DFT results

With r2SCAN, we obtain for trigonal BaCaMgO8Si2Sr (P3m1, No. 156) a slope of Eg versus pressure of 59.6 meV/GPa, a calculated volume deformation potential of the band gap aV of -6.68 eV, a calculated volume deformation potential of the minimum direct band gap of -5.79 eV and a hydrostatic bulk modulus of 112 GPa.
With r2SCAN, we obtain for orthorhombic AgAu3Ca3 (Imm2, No. 44) a rigidity modulus of 19.1 GPa, a Young's modulus of elasticity of 51.1 GPa, a ν of 0.34, a mass density of 7.89 g/cm^3, a hydrostatic bulk modulus of 50.7 GPa and a Ranganathan–Ostoja-Starzewski anisotropy index of 0.83.
Calculations on monoclinic IrO9Se3 (Cc, No. 9) with r2SCAN+rVV10 yield a magnetization M of 0.08 μ_B/atom.
With r2SCAN, we obtain for hexagonal Al3Cu2PdZr3 (P-62m, No. 189) an atomic volume of 16.9 A^3/atom.
Calculations on hexagonal Mn12P7Yb2 (P-6, No. 174) with r2SCAN yield a magnetization M of 0.00 μ_B/atom.
Calculations on tetragonal Cu2Fr2S4Ti (P4_2/mcm, No. 132) with r2SCAN+rVV10 yield a Vzz(Ti) of 1.63 ×10²¹ V/m², a η of the EFG at Ti of 0.00, a magnitude of CQ(Ti) of 9.71 MHz, a highest NQR transition frequency for Ti of 2.08 MHz, a Vzz(S) of 5.07 ×10²¹ V/m² and a η of the EFG at S of 0.50.
With r2SCAN, we obtain for rhombohedral As2BaGa2O7 (R32, No. 155) an elastic stiffness constant C11 of 124 GPa, an elastic stiffness constant C12 of 64.2 GPa, an elastic stiffness constant C13 of 38.9 GPa, an elastic stiffness constant C33 of 83.5 GPa, an elastic stiffness constant C44 of 11.5 GPa and an elastic stiffness constant C14 of 5.6 GPa.
With r2SCAN+rVV10, we obtain for orthorhombic K2PtSTe (Imm2, No. 44) a Vzz(S) of -9.57 ×10²¹ V/m², a η of the EFG at S of 0.59, a magnitude of CQ(S) of 16.1 MHz and a highest NQR transition frequency for S of 8.49 MHz.
With r2SCAN+rVV10, we obtain for orthorhombic AlSe3Y4 (Cmmm, No. 65) an average Bader volume of Y of 16.7 Å3, an average Bader volume of Al of 34.3 Å3 and an average Bader volume of Se of 32.0 Å3.
Calculations on Na2MoS4 (P21/m) with r2SCAN+rVV10 yield a per-atom electron population of the occupied Mo(4d) states of 4.9, a per-atom electron population of the occupied S(3p) states of 4.6 and a band center ε_3p − E_VBM of occupied S states of -1.87 eV.
With r2SCAN, we obtain for monoclinic CrKMnSe3 (P2_1/m, No. 11) a per-atom electron population of the occupied K(3p) states of 6.0, a band center ε_3p − E_VBM of occupied K states of -14.22 eV, a per-atom electron population of the occupied Mn(3d) states of 5.4, a band center ε_3d − E_VBM of occupied Mn states of -2.97 eV, a per-atom electron population of the occupied Cr(3d) states of 4.7 and a band center ε_3d − E_VBM of occupied Cr states of -2.14 eV.
Calculations on monoclinic Ba2O6OsPd (C2/m, No. 12) with r2SCAN yield a distance between the nearest osmium and oxygen atoms of 1.91 Å, a distance between the nearest palladium and oxygen atoms of 2.02 Å and a distance between the nearest barium and oxygen atoms of 2.63 Å.
Calculations on monoclinic GeInSr (C2/m, No. 12) with r2SCAN yield an elastic stiffness constant C44 of 33.8 GPa, an elastic stiffness constant C55 of 26.8 GPa, an elastic stiffness constant C66 of 20.4 GPa, an elastic stiffness constant C15 of -9.3 GPa, an elastic stiffness constant C25 of 7.8 GPa and an elastic stiffness constant C35 of -2.8 GPa.
Calculations on orthorhombic Au3InSn (Pmmn, No. 59) with r2SCAN yield an average Bader charge of Au of -0.53 e, an average Bader charge of In of 0.81 e and an average Bader charge of Sn of 0.77 e.
With r2SCAN, we obtain for barentsite (Na7Al(CO3)2(HCO3)2F4) a calculated direct band gap of 5.80 eV.
Calculations on C12H16Cl4CuN2 (C2/c) with r2SCAN+rVV10 yield a distance between the nearest nitrogen and hydrogen atoms of 1.03 Å, a distance between the nearest hydrogen and carbon atoms of 1.08 Å, a distance between the nearest nitrogen and carbon atoms of 1.34 Å and a distance between the nearest copper and chlorine atoms of 2.24 Å.